free-standing (110) film of 5 cation layers cut from zinc blende (F-43m) ZnO, indices based on a 4.5 × 4.5 × 4.5 Å unit cell, bare surfaces by r2SCAN+rVV10 (remark: not checked against measurements) -> interlayer spacing between cation layers 1 and 2 (numbered from the surface, averaged over both faces) 1.343 Å, interlayer spacing between cation layers 2 and 3 (numbered from the surface, averaged over both faces) 1.648 Å
surface-hydroxylated m-HfO₂(1̄11) (2.3 OH_t and 2.3 OH_br per nm²), S atom (bonded to 2 C, and to Hf of the surface) of intact adsorbed thiophene, adsorbed at a surface density of 0.76 × 10¹⁴ per cm² by r2SCAN on r2SCAN+rVV10 geometries -> Bader charge on S in the ground state 0.15 e, final-state Bader charge of S, including the core-hole charge -0.03 e, change in adsorbate Bader electron population from the ground state to the core-hole state (overestimates electron transfer) 0.15
amorphous InGaZnO₄ with a low mass density of 4.75 g cm⁻³, Ga atom (neighbours O at 1.83, 1.85 and 1.86 Å; H at 1.60 Å; nearest metal Zn at 3.12 Å; 1.6 Å from the defect) at an O vacancy holding one H (charge +1; as H on metal; the missing O was bonded to 2 In, 1 Ga and 1 Zn; nearest metals Zn at 2.1 Å, Ga at 2.2 Å, In at 2.6 Å, In at 2.7 Å and Ga at 3.3 Å) by HSE06 on r2SCAN geometries (remark: such values missed their lab check; a learned potential made the glass) -> ⁷¹Ga quadrupolar coupling constant C_Q 11.6 MHz, quadrupole asymmetry parameter η 0.66
zinc-blende InP (F-43m), Ga on P's site, net spin 0 μB at charge +4 and 1 μB at charge +3, in a metastable form at charge +3 by DD-r2SCAN (remark: it has rearranged away from the named sites; one charge is never the lowest (negative U); such values missed their lab check) -> E(q = +4, Req of q = +3) − E(q = +4, Req of q = +4) 0.37 eV, HR factor, q = +4, starting at the q = +3 geometry 34, effective phonon energy at charge +4, +4/+3 configuration coordinate 10 meV, E(q = +3, Req of q = +4) − E(q = +3, Req of q = +3) 0.22 eV, HR factor, q = +3, starting at the q = +4 geometry 20, effective phonon energy at charge +3, +4/+3 configuration coordinate 10 meV